According to r2SCAN, CaIrLa in No. 107 has an unscreened plasma energy averaged over polarisation directions of 2.842 eV, an ab-plane unscreened plasma frequency of 3.248 eV, a Drude plasma frequency for light polarized along c of 1.770 eV, a product of resistivity and electron mean free path, averaged over directions of 27.82 10⁻¹⁶ Ω m², an in-plane ρ_0 × λ (⊥ c) of 21.33 10⁻¹⁶ Ω m² and a c-axis resistivity–mean free path product of 71.13 10⁻¹⁶ Ω m².
At the r2SCAN level, CaCu2Pt3 in No. 191 shows an unscreened plasma energy averaged over polarisation directions of 4.084 eV, an ab-plane unscreened plasma frequency of 4.041 eV, a Drude plasma frequency for light polarized along c of 4.169 eV, a product of resistivity and electron mean free path, averaged over directions of 16.47 10⁻¹⁶ Ω m², an in-plane ρ_0 × λ (⊥ c) of 16.25 10⁻¹⁶ Ω m² and a c-axis resistivity–mean free path product of 16.94 10⁻¹⁶ Ω m².
At the PBEsol level, SrPd4In in F-43m shows an unscreened plasma energy averaged over polarisation directions of 3.963 eV, a product of resistivity and electron mean free path, averaged over directions of 16.01 10⁻¹⁶ Ω m², a Voigt-Reuss-Hill Poisson ratio ν_VRH of 0.356, an aggregate compressional wave velocity V_P of 4.182 km/s, an aggregate shear-wave velocity V_S of 1.976 km/s and a Debye temperature Θ_D from the average sound velocity of 251.2 K.
At the PBEsol level, Y2PtAu in P4/mmm (on the lattice of Ca2PtAu) shows an unscreened plasma energy averaged over polarisation directions of 6.149 eV, an ab-plane unscreened plasma frequency of 6.243 eV, a Drude plasma frequency for light polarized along c of 5.955 eV, a product of resistivity and electron mean free path, averaged over directions of 8.892 10⁻¹⁶ Ω m², an in-plane ρ_0 × λ (⊥ c) of 8.528 10⁻¹⁶ Ω m² and a c-axis resistivity–mean free path product of 9.720 10⁻¹⁶ Ω m².
According to PBEsol, Au2Cd3Zn in No. 123 has an unscreened plasma energy averaged over polarisation directions of 7.678 eV, an ab-plane unscreened plasma frequency of 7.938 eV, a Drude plasma frequency for light polarized along c of 7.131 eV, a product of resistivity and electron mean free path, averaged over directions of 10.86 10⁻¹⁶ Ω m², an in-plane ρ_0 × λ (⊥ c) of 10.21 10⁻¹⁶ Ω m² and a c-axis resistivity–mean free path product of 12.42 10⁻¹⁶ Ω m².
According to PBEsol, CLa3Sb in No. 221 has an unscreened plasma energy averaged over polarisation directions of 4.198 eV, a product of resistivity and electron mean free path, averaged over directions of 14.09 10⁻¹⁶ Ω m², a Voigt-Reuss-Hill Poisson ratio ν_VRH of 0.252, an aggregate compressional wave velocity V_P of 4.255 km/s, an aggregate shear-wave velocity V_S of 2.449 km/s and a Debye temperature Θ_D from the average sound velocity of 270.8 K.
According to r2SCAN, O2PdRh delafossite (remark: doubtful: two programs disagree under PBEsol) has an unscreened plasma energy averaged over polarisation directions of 3.381 eV and a c-axis resistivity–mean free path product of 4983 10⁻¹⁶ Ω m².
According to r2SCAN, CuInSb in No. 216 (at the lattice parameters of AgCuSb) has an unscreened plasma energy averaged over polarisation directions of 7.810 eV and a product of resistivity and electron mean free path, averaged over directions of 10.08 10⁻¹⁶ Ω m².